Computed values

YSc2In2N5 [Imm2], +2% biaxial strain in the (001) plane
functional: LDA
remark: without LO-TO splitting
highest Γ-point phonon frequency: 594 1/cm

InAl6Sb5As2 [Imm2]
functional: PET-MAD-S 1.6 (machine-learned potential)
average volume per atom: 28.3 A^3/atom

Sr2NbTiO6 [I4/m]
functional: PBEsol
elastic stiffness constant C33: 360.1 GPa
elastic stiffness constant C44: 36.88 GPa
ν_VRH: 0.325
speed of sound (longitudinal, polycrystalline): 7.020 km/s
transverse wave speed cT in a polycrystalline solid: 3.576 km/s
θD from elastic constants: 516.5 K

Pb3GeSe4 [P4/mmm]
functional: r²SCAN
formation enthalpy: -0.50 eV/atom

Ga2CS [P3m1], +3.6% biaxial strain in the (10-10) plane
functional: PBEsol
elastic strain energy: 21.88 meV atom⁻¹
half-trace of the in-plane stress tensor (compression negative): 5.636 GPa

InAlSb2 [P-4m2], +2.4% uniaxial deformation along [001]
functional: PBE+D4
frequency of the lowest Γ-point optical mode (negative values denote imaginary frequencies): 44.80 1/cm

HfZr2TiSi4 [Pm]
functional: MACE-MPA-0 (machine-learned potential)
remark: without LO-TO splitting
highest Γ-point phonon frequency: 366 1/cm

Sn2BiTaO6 [Amm2]
functional: r²SCAN
average volume per atom: 16.4 A^3/atom

AgInAsCl [P3m1], under biaxial strain of -1% in the (0001) plane
functional: HSE06@PBE
theoretical minimum direct band gap: 1.014 eV

antimony tritelluride, isolated sheet, biaxial strain ε∥ = +3%
functional: HSE06
theoretical band gap: 0.76 eV

KTl6VO6 [R-3m]
functional: PBE+U
lattice parameter a: 10.53 Å
lattice parameter c: 10.31 Å

Ti4NbN5 [C2/m], +0.75% biaxial strain in the (100) plane
functional: GFN1-xTB (tight binding)
elastic strain energy: 1.327 meV atom⁻¹
half-trace of the in-plane stress tensor (compression negative): 3.127 GPa

Fe2Pt2PdNi [Cm], +1.2% uniaxial deformation along [100]
functional: PET-OMat-S (machine-learned potential)
average volume per atom: 13.1 A^3/atom

Zn2SSe [P3m1]
functional: HSE06+D3(BJ)
theoretical minimum direct band gap: 2.715 eV

BiTeF [P63mc]
functional: PET-MAD-S 1.6+D3(BJ) (machine-learned potential)
remark: without LO-TO splitting
highest Γ-point phonon frequency: 213 1/cm

Sn2STe [P4/mmm], at 0.5 GPa
functional: PBE
volume change: -1.067 %

rock-salt caesium iodide, under biaxial strain of +1.5% in the (001) plane
functional: PBEsol
density: 3.761 g/cm3
average nearest-neighbor distance: 3.810 Å
smallest first-neighbour distance of cesium: 3.810 Å
longest Cs bond length in the first coordination shell: 3.880 Å
ε⊥ (normal to the (001) plane): -0.309 %
experiment: unstrained CsI (CsCl structure, Pm-3m): density = 4.525 g/cm³

Hf3Si3N8 [R3]
functional: revPBE
conduction-band effective mass: 1.01 m₀

Ta2W2GeSi7 [Imm2]
functional: r²SCAN
lattice parameter a: 4.606 Å
lattice parameter b: 4.607 Å
lattice parameter c: 16.00 Å
density: 9.770 g/cm3
average nearest-neighbor distance: 2.644 Å

In2TaVO8 [Amm2]
functional: PBEsol
longest Ta bond length in the first coordination shell: 1.898 Å

La2PbTiO6 [R-3]
functional: SevenNet-l3i5 (machine-learned potential)
formation enthalpy: -2.81 eV/atom

germanium(II) sulfide, isolated sheet, ε = +1.5% along the shortest lattice translation, zero transverse strain
functional: HSE06@PBE
theoretical minimum direct band gap: 2.693 eV

Cd2SSe [P3m1]
functional: r²SCAN
theoretical minimum direct band gap: 1.198 eV

MoSSe [P-6m2], +5.4% shear, axes [1-100] and [11-20]
functional: GFN1-xTB (tight binding)
elastic strain energy: 8.802 meV atom⁻¹
σ_shear: 2.749 GPa

Ni2AgGe [Fm-3m]
functional: r²SCAN
density of states within about 0.2 eV of the Fermi energy: 0.552 states/eV per atom
mean carrier speed at the Fermi energy: 5.999 10⁵ m/s
Hill shear modulus: 9.66 GPa
Young's modulus (Voigt–Reuss–Hill average): 28.43 GPa
elastic stiffness constant C11: 176.6 GPa
elastic stiffness constant C12: 163.8 GPa

CuBiNF [P3m1]
functional: r²SCAN
theoretical band gap: 0.55 eV

LaB2O4Cl [P-1], under 12 GPa
functional: HSE06@PBE
theoretical band gap: 7.57 eV

Sn4C3Ge [R3m]
functional: r2SCAN+rVV10
density of states within about 0.2 eV of the Fermi energy: 0.140 states/eV per atom

GaBNP [P-6m2], +1.2% biaxial strain in the (0001) plane
functional: PBE+D4
theoretical band gap: 0.16 eV

Sc3In2N5 [I4/mmm]
functional: PBE
harmonic average of the effective mass of holes over crystal directions: 0.490 m₀
Hill shear modulus: 118.4 GPa
Young's modulus (Voigt–Reuss–Hill average): 291.6 GPa
elastic stiffness constant C11: 362.7 GPa
elastic stiffness constant C12: 66.94 GPa

Zr2TiNiSi4 [Pm], -3% uniaxial strain along [010]
functional: PET-OMat-S (machine-learned potential)
elastic strain energy: 6.807 meV atom⁻¹
uniaxial normal stress (compression negative): -4.856 GPa

SnSTe, sheet, on the lattice of WSTe
functional: PBE
density of states within about 0.2 eV of the Fermi energy: 0.472 states/eV per atom